First-principles data

At the DFT-r2SCAN level, rhombohedral Rh9Y2Zn8 [No. 166] shows a mass per unit volume of 9.03 g cm⁻³, a cohesive energy of 4.07 eV/atom and a DOS at the Fermi level of 0.623 per eV per atom. At the DFT-PBEsol level, orthorhombic Ga2Na [No. 74] shows a formation energy of -0.1 eV/atom.